Calculated properties

Calculations on YPd6Sn4 (P-6m2) with r2SCAN meta-GGA yield an unscreened Drude ħω_p of 3.37 eV, a minimum Drude plasma frequency over polarization directions of 3.23 eV, a first (lowest) plasmon energy of 13.24 eV, an αs (opaque sample) of 42 %, a light transmittance τv of a 10 nm layer of 25 % and a spectral extent of optical hyperbolicity of 0.00 eV.
With r2SCAN meta-GGA, we obtain for Al2Cu8Ge (C2/m) an unscreened Drude ħω_p of 7.23 eV, a minimum Drude plasma frequency over polarization directions of 6.92 eV, a first (lowest) plasmon energy of 17.18 eV, a Q_LSP (−ε′/ε″) at 633 nm of 0.91, an αs (opaque sample) of 25 % and a light transmittance τv of a 10 nm layer of 31 %.
Calculations on ZnAuAgCu (I-4m2) with r2SCAN meta-GGA yield an unscreened Drude ħω_p of 9.12 eV, a minimum Drude plasma frequency over polarization directions of 9.02 eV, a Q_LSP (−ε′/ε″) at 633 nm of 8.3, an αs (opaque sample) of 14 %, a light transmittance τv of a 10 nm layer of 58 % and a spectral extent of optical hyperbolicity of 0.00 eV.
Calculations on Cu2SrGe2 (P4/nmm) with r2SCAN meta-GGA yield an unscreened Drude ħω_p of 5.73 eV, a minimum Drude plasma frequency over polarization directions of 4.56 eV, a first (lowest) plasmon energy of 13.61 eV, a Q_LSP (−ε′/ε″) at 633 nm of 1.1, an αs (opaque sample) of 34 % and a light transmittance τv of a 10 nm layer of 50 %.
With r2SCAN meta-GGA, we obtain for Zn6Au5Ru (Cmmm) an unscreened Drude ħω_p of 5.47 eV, a minimum Drude plasma frequency over polarization directions of 4.31 eV, a Q_LSP (−ε′/ε″) at 633 nm of 0.58, an αs (opaque sample) of 31 %, a light transmittance τv of a 10 nm layer of 28 % and a spectral extent of optical hyperbolicity of 0.00 eV.
With r2SCAN meta-GGA, we obtain for InAg4Sc (F-43m) an unscreened Drude ħω_p of 1.58 eV, a first (lowest) plasmon energy of 9.17 eV, a Q_LSP (−ε′/ε″) at 633 nm of 0.68, an αs (opaque sample) of 29 %, a light transmittance τv of a 10 nm layer of 18 % and an average interband ε₂ between 800 and 2500 nm of 68.
With r2SCAN meta-GGA, we obtain for Ga4AuPd2 (C2/m) an unscreened Drude ħω_p of 6.78 eV, a minimum Drude plasma frequency over polarization directions of 4.97 eV, a first (lowest) plasmon energy of 13.91 eV, a Q_LSP (−ε′/ε″) at 633 nm of 0.75, an αs (opaque sample) of 30 % and a light transmittance τv of a 10 nm layer of 31 %.
With r2SCAN meta-GGA, we obtain for TiInSe2 (P-6m2) an unscreened Drude ħω_p of 3.49 eV, a minimum Drude plasma frequency over polarization directions of 2.10 eV, a first (lowest) plasmon energy of 7.16 eV, an αs (opaque sample) of 53 %, a light transmittance τv of a 10 nm layer of 46 % and a spectral extent of optical hyperbolicity of 0.03 eV.
Calculations on Cu4HfSc (P4/mmm) with r2SCAN meta-GGA yield an unscreened Drude ħω_p of 3.76 eV, a minimum Drude plasma frequency over polarization directions of 2.29 eV, a first (lowest) plasmon energy of 13.19 eV, an αs (opaque sample) of 49 %, a light transmittance τv of a 10 nm layer of 23 % and a spectral extent of optical hyperbolicity of 0.00 eV.
Calculations on PtRuNi6 (P4/mmm) with r2SCAN meta-GGA yield an unscreened Drude ħω_p of 5.73 eV, a Q_LSP (−ε′/ε″) at 633 nm of 0.41, an αs (opaque sample) of 29 %, a light transmittance τv of a 10 nm layer of 15 %, a spectral extent of optical hyperbolicity of 0.00 eV and an average interband ε₂ between 800 and 2500 nm of 47.
Calculations on Zn6Ag5Mg (Immm) with r2SCAN meta-GGA yield an unscreened Drude ħω_p of 8.18 eV, a minimum Drude plasma frequency over polarization directions of 8.02 eV, a first (lowest) plasmon energy of 10.34 eV, a Q_LSP (−ε′/ε″) at 633 nm of 0.99, an αs (opaque sample) of 19 % and a light transmittance τv of a 10 nm layer of 23 %.
Calculations on SrLaSeS (R3m) with r²SCAN+rVV10 yield an unscreened Drude ħω_p of 3.74 eV, a minimum Drude plasma frequency over polarization directions of 3.39 eV, a first (lowest) plasmon energy of 1.64 eV, a transparency bandwidth above the plasmon resonance of 0.00 eV, an αs (opaque sample) of 61 % and a light transmittance τv of a 10 nm layer of 82 %.
Calculations on Ca8As5Se (I-4) with r²SCAN+rVV10 yield an unscreened Drude ħω_p of 1.66 eV, a first (lowest) plasmon energy of 14.27 eV, an αs (opaque sample) of 74 %, a light transmittance τv of a 10 nm layer of 76 %, a spectral extent of optical hyperbolicity of 0.00 eV and an average interband ε₂ between 800 and 2500 nm of 4.7.
With r2SCAN meta-GGA, we obtain for Ga4Pd2RhCa (R-3m) an unscreened Drude ħω_p of 4.97 eV, a minimum Drude plasma frequency over polarization directions of 3.06 eV, a first (lowest) plasmon energy of 13.98 eV, a Q_LSP (−ε′/ε″) at 633 nm of 0.27, an αs (opaque sample) of 42 % and a light transmittance τv of a 10 nm layer of 36 %.
Calculations on Al4Ga4Mg5 (I4/m) with r2SCAN meta-GGA yield an unscreened Drude ħω_p of 5.58 eV, a minimum Drude plasma frequency over polarization directions of 5.03 eV, a first (lowest) plasmon energy of 13.69 eV, a Q_LSP (−ε′/ε″) at 633 nm of 0.35, an αs (opaque sample) of 26 % and a light transmittance τv of a 10 nm layer of 9 %.
With r2SCAN meta-GGA, we obtain for InZn2Rh4Mg (P4/mmm) an unscreened Drude ħω_p of 6.26 eV, a minimum Drude plasma frequency over polarization directions of 6.20 eV, a first (lowest) plasmon energy of 15.34 eV, a Q_LSP (−ε′/ε″) at 633 nm of 0.09, an αs (opaque sample) of 38 % and a light transmittance τv of a 10 nm layer of 29 %.